DFT results

crystal	symmetry	system	theory	remark	result
Br6 Ge1 Sn2	P-31m, No. 162	-	vdW-DF3-opt1	-	energy of formation -0.97 eV per atom
Cu4 In1 Pd1	F-43m, No. 216	-	HISS	-	density of states within about 0.4 eV of the Fermi level 0.234 states/eV per atom
Ba2 Si1	Pnma, No. 62	(001) facet, 19.9 Å slab	vdW-DF3-opt1	-	work function 2.33 eV
InAl5N4As2	R3	neutral As vacancy (next to 4 Al), 48-atom cell, from the pure elements	SCAN	doubtful: it includes the strain energy of another functional's geometry	defect formation energy 3.26 eV
Al1 Mg1 Pt2	I4/mmm, No. 139	-	PET-OMat-S (machine-learned potential)	-	lowest optical phonon at the zone centre (negative if imaginary) 65.58 cm⁻¹
ordered Al0.5In0.5N	P4/mmm, No. 123	-	DFT (r2SCAN)	-	bulk modulus 221 GPa
C1 N1 Ti3 Zn1	P-3m1, No. 164	Se dopant on a C site, 1 in every 8 substituted	HSEsol	-	density of states within about 0.4 eV of the Fermi level 0.288 states/eV per atom
ScCoC2	P4/nmm	(100) surface, 8.3 Å film	HISS	-	calculated band gap 0.00 eV
LaTi2FeO6	R3	-	optB88-vdW	-	density of states within about 0.4 eV of the Fermi level 0.513 states/eV per atom; spin polarisation near the Fermi level -74.04 %; largest spin moment on one atom 3.395 μB
Au2 Ba1 Sb1 Sn1	I-4m2, No. 119	(100) facet, 7.1 Å slab	r2SCAN+D3(BJ)-ATM	-	surface energy 0.76 J/m²
PtAu3In2	C2/m	(100) surface, 19.0 Å film	DFT (r2SCAN)	-	mean distance to the nearest neighbour 2.756 Å; distance between the film's outermost nuclei 18.13 Å; shortest distance between two atoms 2.699 Å
Mo1 S2 Se2 W1	Pmc21, No. 26	free-standing 2D crystal, 2-layer	PET-OMat-S+D3(BJ) (machine-learned potential)	-	cleavage energy 0.53 J/m²
Al1 Nb1 O4	P2/c, No. 13	Zn dopant on an Al site, 1 in every 8 substituted	DFT (PBEsol)	-	net spin moment of the cell 0.972 μB; largest spin moment on one atom 0.070 μB
SrPdAuAs2	P4/nmm	(100) surface, 6.7 Å film	r2SCAN+rVV10	-	density of states within about 0.2 eV of the Fermi level 0.610 states/eV per atom
Al2 Ni1 Ta1	-	(110) surface slab, film thickness ~8 Å, plane indexed on the ordered lattice	DFT (PBEsol)	-	lattice constant a 4.013 Å; lattice constant b 6.945 Å; mean distance to the nearest neighbour 2.503 Å; height between the outermost atoms 6.162 Å
Al1 Si1 Te1	R-3m, No. 166	free-standing 2D crystal, 2-layer	HISS+SOC	-	calculated smallest direct gap 2.484 eV; hole mass (harmonic mean over directions) 2.388 m_e
Nb2 Se3 Ta1	R32, No. 155	-	DFT (r2SCAN)	-	bulk modulus 164 GPa
Ga1 Ir2 La1 Ti1	I-4m2, No. 119	-	OFR2	-	calculated band gap 0.00 eV
Co1 Ge1 Nb1	P63mc, No. 186	(11-20) facet, 6.0 Å slab	DFT (r2SCAN)	-	net moment 0.44 μB per atom
Cr1 V5 W2	I4/mmm, No. 139	(100) facet, 4.2 Å slab	DFT (r2SCAN)	-	surface energy 3.01 J/m²
Mg3 O4 V1	P2/c, No. 13	neutral O vacancy (next to 4 Mg and 2 V), relative to the pure elements, supercell of 32 atoms	BEEF-vdW	doubtful: it includes the strain energy of another functional's geometry	defect formation energy 5.88 eV
Al1 Cu2 Ti3	P4/mmm, No. 123	neutral interstitial H, supercell of 24 atoms	AM05	-	density of states within about 0.4 eV of the Fermi level 1.013 states/eV per atom
As1 In6 N2 P3	P3m1, No. 156	Ge dopant on a P site (site 1 of 3), 1 in every 9 substituted	DFT (PBEsol)	-	substitution energy 1.33 eV
Ag1 Sc1 Se2	P-3m1, No. 164	(10-10) facet, 10.0 Å slab	LAK	-	electron affinity 4.40 eV
Lu1 O12 Sr5	Pm, No. 6	pair in the far arrangement	HISS	doubtful: it includes the strain energy of another functional's geometry	interaction energy of the pair (negative for attraction) -1.025 eV
Sc4PdCu2Ga	R-3m	-	PET-OMat-S (machine-learned potential)	-	energy of formation -0.53 eV per atom
Ca1 Ir1 Y1	-	(110) surface slab, ~7 Å thick, outermost Ca replaced by La	DFT (r2SCAN)	-	work function 3.17 eV
Sc3 Zr1	P-6m2, No. 187	(11-20) facet, 8.1 Å slab	DFT (r2SCAN)	-	work function 3.16 eV
As2 Cu1 Zr6	-	(10-10) surface slab, around 13 Å in thickness, indices relative to the ordered structure's axes, outermost Zr exchanged for Ti	hybrid DFT (HSE06)	-	calculated band gap 0.00 eV
Pd8 Sb1 Se2	C2/m, No. 12	(100) facet, 13.9 Å slab	r2SCAN+SOC	-	work function 4.75 eV
Al1 Cs1 Te2	I4/mcm, No. 140	(100) facet, 9.0 Å slab	hybrid DFT (HSE06)	-	calculated band gap 3.25 eV
Co1 V11	Immm, No. 71	(001) facet, 6.1 Å slab	hybrid DFT (HSE06)	-	calculated band gap 0.00 eV